[RPBE ΔSCF on r2SCAN+rVV10 geometries] Ru(0001), with a quarter layer of O in hcp hollows (2×2), Cl atom (bonded to 3 Ru of the surface; one of 2 alike) of reacted Cl2 (split into 2 × Cl (on Ru)), coverage 0.99 per nm² (remark: not checked against measurements; other products may be lower): ΔBE(Cl 2p3/2) relative to Cl-bonded Cl in Cl2 gas, after adding the adsorbate-free surface work function Φ = -4.22 eV
[PBEsol ΔSCF on r2SCAN+rVV10 geometries] α-cristobalite SiO2(101) surface with 4.9 single silanol groups per nm², Cl atom (in Cl4H2NSi2; bonded to Si; Cl-Si 2.05 Å) of the adsorbed product of the step O-Si(SiCl3)Cl2* + NH3 → O-Si(SiCl3)Cl(NH2)* + HCl (earlier: Si2Cl6 binds at O-H and loses Cl as HCl; SiCl3 = trichlorosilyl), coverage 0.61 × 10¹⁴ cm⁻² (remark: not checked against measurements; the product may have lower forms): Cl 2p3/2 BE shift (reference: Cl attached to Si in Si2Cl6 vapor) = -0.75 eV
[RPBE ΔSCF on r2SCAN+rVV10 geometries] clean (010) face of orthorhombic NiSi (Pnma, shortest axis b), Cl atom (bonded to Sn) of intact adsorbed SnCl4, coverage 0.89 × 10¹⁴ cm⁻² (remark: not checked against measurements; the thin slab distorts; the surface is metastable, as it has a lower form; partly dissociated, with a bond stretched by over 18%; at best metastable, as a reacted form is lower; a charge-transfer final state, so the main line may lie higher): Cl 2p3/2 binding energy shift relative to Cl bonded to Sn in gas-phase SnCl4 (work function of the adsorbate-free surface added) = -3.24 eV
[PBEsol ΔSCF on r2SCAN+rVV10 geometries] amorphous Al2O3 with 7.2 F per nm², Cl atom (bonded to Al; one of 2 alike) of intact adsorbed AlCl3, coverage 0.90 per nm² (remark: not checked against measurements; one small patch, and a learned potential made the glass; the surface is metastable, as it has a lower form; a bond of the surface opens): Cl 2p3/2 BE shift (reference: Cl attached to Al in AlCl3 vapor) = -1.30 eV
[RPBE ΔSCF on r2SCAN+rVV10 geometries] clean Mo(110), Cl atom (in Cl3Mo; bonded to Mo, and to 2 Mo of the surface) of the adsorbed product of the step MoCl4* → MoCl3* + Cl* (earlier: MoCl5 dissociates at its bond to Cl), coverage 0.89 × 10¹⁴ cm⁻² (remark: not checked against measurements; the product may have lower forms): Cl 2p3/2 binding energy shift relative to Cl bonded to H in gas-phase HCl (work function of the adsorbate-free surface added) = -3.75 eV
[r2SCAN ΔSCF on r2SCAN+rVV10 geometries] clean (110)-oriented RuAl surface, Cl atom (in Cl2Sn; bonded to Sn) of reacted SnCl4 (split into Cl2Sn (on Ru) and 2 × Cl (on Al and Ru)), coverage 1.00 × 10¹⁴ cm⁻² (remark: not checked against measurements; other products may be lower; a charge-transfer final state, so the main line may lie higher): Cl 2p3/2 binding energy shift relative to Cl bonded to Sn in gas-phase SnCl4 (work function of the adsorbate-free surface added) = -3.54 eV, final-state component ΔE_final of the Cl 2p3/2 shift from Cl bonded to Sn in SnCl4 gas, after addition of the work function of the surface without adsorbate = -2.37 eV
[RPBE ΔSCF on r2SCAN+rVV10 geometries] clean Ir(111), Cl atom (bonded to Ti) of intact adsorbed TiCl4, coverage 0.98 × 10¹⁴ cm⁻² (remark: not checked against measurements): Cl 2p3/2 binding energy shift relative to Cl bonded to Ti in gas-phase TiCl4 (work function of the adsorbate-free surface added) = -2.74 eV
[PBEsol ΔSCF on r2SCAN+rVV10 geometries] β-Si3N4(0001) with 6.0 NH2 and 6.0 NH per nm², Cl atom (bonded to B; accepting an H bond from N; one of 3 alike) of intact adsorbed BCl3, coverage 0.67 per nm² (remark: not checked against measurements): Cl 2p3/2 BE shift (reference: Cl attached to B in BCl3 vapor) = -3.73 eV